Simulation summary

Ti5NbC2N4 (Amm2); r²SCAN+SOC; density of states within about 0.4 eV of the Fermi level: 0.425 states/eV per atom
V2NSb (P63/mmc); DFT-PBEsol; elastic constant C33: 274.1 GPa; elastic constant C44: 20.60 GPa; Poisson's ratio (Hill average): 0.404; longitudinal speed of sound in a polycrystal: 5.014 km/s; transverse speed of sound in a polycrystal: 2.015 km/s; elastic Debye temperature: 288.7 K
Ti3MoAl2 (P-3m1); EAM (force field); bulk modulus: 104 GPa
BiSc2NaO6 (R3, No. 146), under an applied pressure of 8 GPa; DFT (r2SCAN); volume: 12.0 Å³/atom
InAgRb2F6 (Fm-3m, No. 225); hybrid DFT (HSE06); theoretical band gap: 3.90 eV
Al5PtWTi (Pmm2, No. 25); hybrid DFT (HSE06); theoretical band gap: 0.00 eV
O1-nickel(IV) oxide (P-3m1, No. 164), shear strain of +1.2% between the [1-100] and [0001] directions; PBEsol+DMFT; theoretical band gap: 1.17 eV
1T-vanadium(IV) selenide, uniaxial [0001] strain of -2%; DFT (LDA); density of states within about 0.2 eV of the Fermi level: 0.754 states/eV per atom; mean Fermi velocity: 3.198 10⁵ m/s; largest spin moment on one atom: 0.000 μB
cubic perovskite magnesium metastannate; DFT-PBEsol; volume: 12.7 Å³/atom
Hf2TaCN (R3m); DFT (r2SCAN); phonon-limited resistivity at 300 K: 25.4 μΩ cm
GaAgYCa (F-43m, No. 216); DFT-PBEsol; density of states within about 0.2 eV of the Fermi level: 0.563 states/eV per atom; mean Fermi velocity: 5.050 10⁵ m/s; shear modulus (Hill average): 28.33 GPa; Young's modulus (Hill average): 73.31 GPa; elastic constant C11: 79.57 GPa; elastic constant C12: 49.15 GPa
TaZr2SiC4 (P3m1, No. 156), under biaxial strain of +3% in the (11-20) plane; DFT-PBEsol; volume: 14.6 Å³/atom
TlTa3 (P4/mmm, No. 123), under an applied pressure of 3 GPa; vdW-DF3-opt1; volume: 18.4 Å³/atom
Mg2Zn3Te5 (I-4m2), +1.5% uniaxial strain along [110], other dimensions held; DFT (r2SCAN); energy relative to the unstrained cell: 1.283 meV/atom; uniaxial stress, positive in tension: 0.886 GPa
Zn2CdS2Te (P3m1, No. 156); DFT (r2SCAN); lattice constant a: 4.103 Å; lattice constant c: 10.06 Å; density: 4.923 g/cm³; mean distance to the nearest neighbour: 2.442 Å
NiIrV (P63/mmc, No. 194); DFT (LDA) (remark: doubtful: it includes the strain energy of another functional's geometry); energy of formation: -0.33 eV/atom